According to r²SCAN, MgNb₂O₅ (space group Cmcm) has an absorption edge at α = 10 μm⁻¹ of 0.893 eV, a reflectance at 589 nm of 20.45 %, an index of refraction at 589 nm of 2.399, an extinction coefficient at 589 nm of 0.713, an index of refraction at 193 nm of 1.991 and an extinction coefficient at 193 nm of 1.092.

At the TASK level, LiTiPtGa (space group F-43m) (on the lattice of LiZrPtGa) shows an absorption edge at α = 10 μm⁻¹ of 1.699 eV, a reflectance at 589 nm of 60.14 %, an index of refraction at 589 nm of 5.372, an extinction coefficient at 589 nm of 3.648, an index of refraction at 193 nm of 1.066 and an extinction coefficient at 193 nm of 2.454.

At the TPSS level, ordered Mg₂Zn₀.₅Hg₀.₅As₂ (space group P3m1) (uniaxial strain ∥ [0001]: -4.5%) shows an absorption edge at α = 10 μm⁻¹ of 1.381 eV, a reflectance at 589 nm of 43.14 %, an index of refraction at 589 nm of 4.397, an extinction coefficient at 589 nm of 1.343, an index of refraction at 193 nm of 0.918 and an extinction coefficient at 193 nm of 2.425.

At the HSE06 level, KRbU2O6 (space group Fm-3m) (+2% uniaxial strain along [111]) (remark: doubtful: the result may have an error that comes from the set-up or the analysis) shows an absorption edge at α = 10 μm⁻¹ of 6.083 eV, a reflectance at 589 nm of 11.23 %, an index of refraction at 589 nm of 2.008, an extinction coefficient at 589 nm of 0.000, an index of refraction at 193 nm of 2.784 and an extinction coefficient at 193 nm of 0.461.

According to PBEsol, ordered Cd₀.₇₅Hg₀.₂₅S (space group R3m) ((112̄0) in-plane biaxial strain of +1%) has an absorption edge at α = 10 μm⁻¹ of 2.217 eV, a reflectance at 589 nm of 23.48 %, an index of refraction at 589 nm of 2.811, an extinction coefficient at 589 nm of 0.412, an index of refraction at 193 nm of 1.985 and an extinction coefficient at 193 nm of 1.558.

According to r²SCAN, uranic oxide (space group P6/mmm) has an absorption edge at α = 10 μm⁻¹ of 1.920 eV, a reflectance at 589 nm of 35.67 %, an index of refraction at 589 nm of 3.784, an extinction coefficient at 589 nm of 0.802, an index of refraction at 193 nm of 2.166 and an extinction coefficient at 193 nm of 1.760.

At the SCAN0 level, Mg₃Zn₃Se₅Te (space group P3m1) (in the unit cell of Cd₃Zn₃Se₅Te) shows an absorption edge at α = 10 μm⁻¹ of 4.379 eV, a reflectance at 589 nm of 15.17 %, an index of refraction at 589 nm of 2.276, an extinction coefficient at 589 nm of 0.000, an index of refraction at 193 nm of 2.834 and an extinction coefficient at 193 nm of 1.466.

According to LAK, IrSbTe (space group Pmn2₁) has an absorption edge at α = 10 μm⁻¹ of 1.727 eV, a reflectance at 589 nm of 48.42 %, an index of refraction at 589 nm of 5.081, an extinction coefficient at 589 nm of 1.558, an index of refraction at 193 nm of 1.584 and an extinction coefficient at 193 nm of 2.378.

At the HSE06 level, Cd₄Ga₆O₁₂S (space group I4̄3m) shows an absorption edge at α = 10 μm⁻¹ of 3.832 eV, a reflectance at 589 nm of 8.406 %, an index of refraction at 589 nm of 1.817, an extinction coefficient at 589 nm of 0.000, an index of refraction at 193 nm of 2.080 and an extinction coefficient at 193 nm of 0.497.

At the PBEsol level, Zr₂Pd₂InP (space group I4̄2d) ((100) biaxial strain, ε_∥ = +2.25%, ε_⊥ = 0) shows an absorption edge at α = 10 μm⁻¹ of 1.165 eV, a reflectance at 589 nm of 52.84 %, an index of refraction at 589 nm of 4.635, an extinction coefficient at 589 nm of 2.750, an index of refraction at 193 nm of 1.484 and an extinction coefficient at 193 nm of 2.756.

According to evGW0@r²SCAN, Pb₂YSbO₆ (space group Fm3̄m) (in the unit cell of Ba₂YSbO₆) has an absorption edge at α = 10 μm⁻¹ of 3.641 eV, a reflectance at 589 nm of 18.62 %, an index of refraction at 589 nm of 2.518, an extinction coefficient at 589 nm of 0.000, an index of refraction at 193 nm of 1.756 and an extinction coefficient at 193 nm of 1.912.

At the HSE06 level, MgGa₂HfO₆ (space group R3) shows an absorption edge at α = 10 μm⁻¹ of 6.103 eV, a reflectance at 589 nm of 9.842 %, an index of refraction at 589 nm of 1.914, an extinction coefficient at 589 nm of 0.000, an index of refraction at 193 nm of 2.337 and an extinction coefficient at 193 nm of 0.201.